face-centered cubic iridium
functional: DFT-LDA
elastic modulus C44: 293.4 GPa
VRH Poisson's ratio: 0.246
speed of sound (longitudinal, polycrystalline): 5.556 km s⁻¹
speed of sound (shear waves, polycrystal): 3.222 km s⁻¹
Debye temperature (elastic): 443.0 K
experimental value: C44 256 GPa (single crystal, 300 K), Poisson's ratio 0.26 (fcc, 293 K), longitudinal speed of sound 5380 m/s, or 5.38 km/s (fcc, 293 K), transverse speed of sound 3050 m/s, or 3.05 km/s (fcc), Debye temperature 425 K (fcc, 0 K)

TaS2, sheet
functional: r²SCAN
electron work function: 5.12 eV

W2NbCrN4 in P3m1
functional: r²SCAN
atomic volume: 9.8 Å³/atom

anduoite (ruthenium diarsenide), (001)-plane biaxial strain: +1%
functional: GGA-PBE
calculated min. direct gap: 0.762 eV

CdHgMn₂S₄ in P3m1, No. 156
functional: r²SCAN
remark: not the ground state
largest local magnetic moment (spin contribution): 4.309 Bohr magnetons

Ag₂AuSn in Pmm2, No. 25
functional: GGA-PBEsol
density: 12.09 g/cm^3
average nearest-neighbor distance: 2.912 angstrom
length of lattice vector a: 4.797 angstrom
unit cell dimension b: 5.975 angstrom
c-axis lattice parameter: 5.093 angstrom
mean Au-site bond distance (CN = 12): 2.953 angstrom

alpha-cristobalite silica in P4₁2₁2, No. 92
functional: rigid-ion Morse (force field)
K0: 17 GPa
experimental value: bulk modulus 16.4 GPa (α-cristobalite, 298 K, adiabatic, Voigt-Reuss-Hill average)

Sr₂ZrTiO₆ in P4/mmm, No. 123, P4/mmm ordering, 67% unlike pairs
functional: PBE0
remark: doubtful: it includes the strain energy of another functional's geometry
ΔE relative to the Fm3̄m configuration: 16.25 meV/atom

Ge₂InGaTe₅ in P3m1, No. 156, (0001)-plane biaxial strain: +1.5%
functional: rev-vdW-DF2
length of lattice vector a: 4.258 angstrom
c-axis lattice parameter: 16.40 angstrom
density: 6.240 g/cm^3
average nearest-neighbor distance: 2.905 angstrom
minimum distance from Ga to its nearest neighbors: 2.783 angstrom
largest Ga–ligand distance in the first coordination shell: 2.783 angstrom

Mn₄P in Pm3̄m, No. 221
functional: HSE
remark: not the ground state
calculated band gap: 0.00 eV

hcp Sn in P63/mmc, at 4.5 GPa
functional: DFT-LDA
remark: doubtful
average vF: 12.91 10⁵ m/s

B2NP in Pmm2, at 0.5 GPa
functional: GFN1-xTB (tight binding)
remark: doubtful
atomic volume: 11.5 Å³/atom

AgCu₄As₃S₄ in Pm, No. 6, 2 GPa
functional: r²SCAN
mean density of states in a window of roughly ±0.4 eV centred on EF: 0.298 states/eV per atom

antiperovskite Cr₃GaN, under uniaxial strain of +1.5% in the [111] direction
functional: GGA-PBE
length of lattice vector a: 3.829 angstrom
density: 7.095 g/cm^3
average nearest-neighbor distance: 2.069 angstrom
minimum distance from Cr to its nearest neighbors: 1.914 angstrom
largest Cr–ligand distance in the first coordination shell: 1.914 angstrom
strain averaged over the two transverse directions: -0.500 %
experimental value: unstrained Cr3GaN (cubic, Pm-3m): a = 3.868 Å

NbGaP in P6̄2m, No. 189
functional: GGA-PBEsol
atomic volume: 15.4 Å³/atom

Li₂Ag₄PtNi in R3̄m, No. 166
functional: GGA-PBE
mean density of states in a window of roughly ±0.2 eV centred on EF: 0.362 states/eV per atom

Na2CoAlO4 in C2/m, -1.6% uniaxial strain along [001]
functional: PET-MAD-S 1.6 (machine-learned potential)
energy relative to the unstrained structure: 2.180 meV/atom
tension-positive uniaxial stress: -4.725 GPa

ordered ReS₁.₅Te₀.₅ in P3m1, No. 156
functional: GGA-PBEsol
mean density of states in a window of roughly ±0.2 eV centred on EF: 0.818 states/eV per atom
largest local magnetic moment (spin contribution): 0.000 Bohr magnetons

Cs₄Ge₃S₃ in Fmm2, No. 42, 1.5 GPa
functional: r²SCAN
largest S–ligand distance in the first coordination shell: 2.489 angstrom
volumetric strain: -7.386 %

Mg2ZnCl6 in C2/m, -1% biaxial strain in the (100) plane
functional: PBE+D3(BJ)
frequency of the lowest Γ-point optical mode (negative values denote imaginary frequencies): 81.63 cm-1
mean electronic dielectric constant ε∞: 3.130
n∞ (orientational average): 1.769

Li₂CuGaAs₂ in R3m, No. 160, 10 GPa
functional: GGA-PBEsol
length of lattice vector a: 3.967 angstrom
density: 5.585 g/cm^3
average nearest-neighbor distance: 2.357 angstrom
mean Ga-site bond distance (CN = 4): 2.459 angstrom

SnSSe, 2D sheet, in-plane εxx = εyy = +1%
functional: GGA-PBEsol
remark: doubtful
EA: 5.44 eV

ZnSnO₂, 2D sheet
functional: MACE-MPA-0 (machine-learned potential)
mean 2D Young's modulus: 38.38 N/m

Hf₂CB in R3̄m, No. 166
functional: PET-OMAD-S (machine-learned potential)
frequency of the lowest Γ-point optical mode (negative values denote imaginary frequencies): 135.6 cm-1